First-principles data

Cd2AlBiO6 (R3, rhombohedral), lattice fixed to that of Cd2GaBiO6 by GW (G₀W₀@r2SCAN) → computed band-gap energy 1.58 eV
SrCaY4O8 (Amm2, orthorhombic), -2.4% (001) biaxial strain by PBEsol → volume 13.8 Å3/atom
K2NaSmCl6 (Fm-3m, cubic) by r2SCAN → net spin moment 0.50 μ_B/atom
Ti3Ag2 (I4/mmm, tetragonal) by PBEsol (remark: without LO-TO splitting) → ω_max(Γ) 287 cm-1
Y2Pt4ZnPb3 (P-4m2, tetragonal), lattice fixed to that of Y2Pt4ZnGa3 by SCAN → density of states within about 0.2 eV of the Fermi energy 0.464 states/eV per atom
Fe4CoPd2Ni (I4/mmm), +1.2% biaxial strain in the (001) plane by PBEsol → density of states within about 0.2 eV of the Fermi energy 0.795 states/eV per atom, spin polarisation of the electronic states near the Fermi level -60.70 %, max. atomic spin moment m_s 2.744 Bohr magnetons, E_MCA (positive: easy axis, negative: easy plane) 0.002 meV/atom, magnetocrystalline anisotropy energy density (positive for an easy axis) 0.021 MJ/m³, m_L (most magnetic element) 0.058 Bohr magnetons
Sn3PtS7Te (R3m), +3% uniaxial strain along [0001] by HSE06 → average electron effective mass 0.49 m_0
Ta2AuNiCu2In2 (P-4m2, tetragonal) by SevenNet-l3i5 (machine-learned potential) (remark: doubtful: it relaxed to a cell whose proportions differ from the given one's by over 8%; without LO-TO splitting) → ω_max(Γ) 214 cm-1
Ba2AgAuIn (Pmmm, orthorhombic) by LDA → density of states within about 0.4 eV of the Fermi energy 0.615 states/eV per atom
Pt3Ag5 (P4/mmm, tetragonal) by PET-MAD-S 1.6 (machine-learned potential) → Voigt–Reuss–Hill shear modulus 37.35 GPa, polycrystalline Young's modulus (Hill) 101.5 GPa, structural energy difference relative to the R-3m form 15.31 meV/atom, VRH Poisson's ratio 0.359, longitudinal acoustic velocity (polycrystalline average) 3.468 km s⁻¹, transverse sound velocity v_t of the polycrystalline aggregate 1.627 km s⁻¹
ZrNi2P2 (I4/mmm, tetragonal) by HSE06 → computed band-gap energy 0.00 eV
Al7PAs2Sb4 (R3m, rhombohedral) by HSE06 → unit cell dimension a 4.191 Å, c 72.07 Å, density 3.894 g/cm^3, mean nearest-neighbor separation 2.522 Å, d_min(Al–first shell) 2.373 Å, maximum distance from Al to its first-shell neighbors 2.664 Å
Ga5B2P4Sb3 (R3m, rhombohedral) by r2SCAN → heat of formation -0.17 eV atom⁻¹
Ni2CuSe6 (C2/m, monoclinic) by HSE12 → density of states within about 0.2 eV of the Fermi energy 0.374 states/eV per atom
SrCrPO2 (P4/mmm, tetragonal), at 4 gigapascals by r2SCAN → unit cell dimension a 3.914 Å, c 4.458 Å, density 4.925 g/cm^3, mean nearest-neighbor separation 2.174 Å, mean Cr-site bond distance (CN = 4) 1.957 Å
NbCl4 (C2/m, monoclinic) by GLLB-SC → computed band-gap energy 1.95 eV